{"formula": "amorphous Ga-Zn mixed oxide with a molar Ga-to-Zn ratio of 1:2", "case": "Ga atom (bonded to 4 O; 3.19 Å from the defect) at an O vacancy holding one H (charge +1; as H on metal; the missing O was bonded to 2 Ga and 1 Zn; nearest metals Ga at 1.8 Å, Zn at 1.9 Å, Zn at 2.5 Å, Ga at 3.2 Å and Zn at 3.6 Å)", "xc": "HSE06 on r2SCAN geometries", "remark": "such values missed their lab check; a learned potential made the glass; includes a lasting rearrangement of the glass", "⁷¹Ga quadrupolar coupling constant C_Q [MHz]": -26.5}
{"formula": "non-crystalline InGaZnO4", "case": "Ga atom (bonded to 5 O; to 4 O without the defect; 3.57 Å from the defect) at interstitial H (charge -1; as H on metal; nearest metals Zn at 1.7 Å, Ga at 1.7 Å, Ga at 3.1 Å, In at 3.4 Å and In at 3.4 Å)", "xc": "r²SCAN", "remark": "such values missed their lab check; a learned potential made the glass; usually not the lowest form at this charge; includes a lasting rearrangement of the glass", "⁷¹Ga quadrupolar coupling constant C_Q [MHz]": -15.2, "electric field gradient asymmetry parameter": 0.75}
{"formula": "non-crystalline Ga2O3", "case": "Ga atom (bonded to 4 O at 1.80 to 1.90 Å), defect-free, quenched sample 1", "xc": "HSE06 on r2SCAN geometries", "remark": "such values missed their lab check; a learned potential made the glass; the sign means little, as η is near 1", "⁷¹Ga quadrupolar coupling constant C_Q [MHz]": 21.2}
{"formula": "amorphous oxide with a metal composition of In:Ga:Zn = 1:3:6", "case": "Ga atom (bonded to 4 O; 2.40 Å from the defect) at interstitial H (charge -1; as H on metal; nearest metals Zn at 1.6 Å, Ga at 2.4 Å, Zn at 2.8 Å, Zn at 2.9 Å and Zn at 3.0 Å)", "xc": "LAK on r2SCAN geometries", "remark": "such values missed their lab check; a learned potential made the glass; usually not the lowest form at this charge; the sign means little, as η is near 1", "⁷¹Ga quadrupolar coupling constant C_Q [MHz]": -17.9}
{"formula": "amorphous oxide with a metal composition of In:Ga:Zn = 2:1:1", "case": "Ga atom (bonded to 4 O; 3.72 Å from the defect) at interstitial H (charge -1; as H on metal; nearest metals Zn at 1.7 Å, Zn at 1.7 Å, In at 2.5 Å, Ga at 3.0 Å and Zn at 3.2 Å)", "xc": "LAK on r2SCAN geometries", "remark": "such values missed their lab check; a learned potential made the glass; usually not the lowest form at this charge", "⁷¹Ga quadrupolar coupling constant C_Q [MHz]": -13.4}
{"formula": "amorphous oxide with a metal composition of In:Ga:Zn = 4:2:3", "case": "Ga atom (neighbours O at 1.82, 1.84 and 1.96 Å; H at 1.59 Å; nearest metal In at 3.20 Å; 1.59 Å from the defect) at an O vacancy holding two H (charge +2; as one H on metal and a hydroxyl; the missing O was bonded to 2 In and 2 Ga; nearest metals Ga at 1.8 Å, Ga at 2.2 Å, In at 2.4 Å, In at 2.5 Å and Zn at 3.5 Å)", "xc": "HSE06 on r2SCAN geometries", "remark": "such values missed their lab check; a learned potential made the glass", "⁷¹Ga quadrupolar coupling constant C_Q [MHz]": 27.0, "electric field gradient asymmetry parameter": 0.46}
{"formula": "amorphous In-Ga-Zn oxide (In:Ga:Zn = 3:1:1)", "case": "Ga atom (bonded to 4 O; 3.33 Å from the defect) at an O vacancy holding one H (charge -1; as H on metal; the missing O was bonded to 2 In and 2 Zn; nearest metals Zn at 2.0 Å, In at 2.3 Å, In at 2.4 Å, Ga at 2.5 Å and Zn at 2.6 Å)", "xc": "LAK on r2SCAN geometries", "remark": "such values missed their lab check; a learned potential made the glass; it may ionize in a larger cell; metals trap two of the electrons, and in HSE06 such forms are almost never as stable as charge +1", "⁷¹Ga quadrupolar coupling constant C_Q [MHz]": -16.2}
{"formula": "amorphous In-Ga oxide (In:Ga = 1:5)", "case": "Ga atom (bonded to 4 O; 2.25 Å from the defect) at interstitial H (charge -1; as H on metal; nearest metals Ga at 1.7 Å, Ga at 1.8 Å, Ga at 2.3 Å, Ga at 2.8 Å and In at 3.3 Å)", "xc": "LAK on r2SCAN geometries", "remark": "such values missed their lab check; a learned potential made the glass; usually not the lowest form at this charge; the sign means little, as η is near 1", "⁷¹Ga quadrupolar coupling constant C_Q [MHz]": 15.8}